Task: estimate the RPBE on r2SCAN geometries result for Fe on Mo's site in Mo2C [Pbcn] (rich limits set by the pure elements or spontaneous vacancies, ignoring other compounds) (remark: not checked against measurements).
Answer: solution energy (Mo-rich, Fe from bulk Fe) 0.84 eV and solution energy (C-rich, Fe from bulk Fe) 0.57 eV

Q: What does optB86b-vdW on r2SCAN geometries give for Os on Ni's site in Ni2Si [Pnma] (the lowest of the inequivalent sites) (remark: not checked against measurements)?
A: The solution energy (against bulk Os and bulk Ni) is 0.75 eV.

Q: What does r2SCAN on r2SCAN+rVV10 geometries give for one Xe atom in amorphous SiO2 of ordinary density, built by bond switching (at one cell's lowest site, centred 3.2 Å from the nearest atom of the undisturbed glass, closest contact Xe to O 3.27 Å) (remark: not checked against measurements; the glass is a bond-switching model)?
A: The solution energy (from the free gas, negative if bound) is 0.08 eV.

Task: estimate the DFT-r2SCAN result for a Fe atom occupying a Rh lattice site in RhAl (rhodium aluminide) [Pm-3m, cubic] (element-rich limits at μ_i = μ_i(pure element) or where a vacancy formation energy reaches zero, other compounds neglected) (remark: not checked against measurements).
Answer: solution energy (Rh-rich, Fe from bulk Fe) 1.59 eV and solution energy (Al-rich, Fe from bulk Fe) -0.19 eV

Q: What does PBEsol on r2SCAN geometries give for an Ag interstitial defect in RhSi (rhodium silicide) [Pnma, orthorhombic] (remark: not checked against measurements; it pushes an atom of Rh off its site)?
A: The solution energy (against bulk Ag) is 4.09 eV.

Task: estimate the PBEsol on rescaled r2SCAN geometries result for a C interstitial defect in WSi2 (tungsten disilicide) [I4/mmm, tetragonal] (ground-state site, C source: CH4, by-product: H2) (remark: not checked against measurements).
Answer: solution energy (without zero-point energy) 5.76 eV and solution energy (with zero-point energy from r2SCAN) 5.24 eV

Task: estimate the DFT-r2SCAN result for a Na atom occupying a Ta lattice site in TiTaN2 [I41/amd, tetragonal] (ordered phase of the alloy) (remark: not checked against measurements).
Answer: solution energy (against bulk Na and bulk Ta) -0.08 eV

Q: What does PBEsol on r2SCAN geometries give for a Pd atom occupying a Ta lattice site in Ta5N6 [P63/mcm, hexagonal] (most favorable crystallographically distinct site) (remark: not checked against measurements)?
A: The solution energy (against bulk Pd and bulk Ta) is 3.77 eV.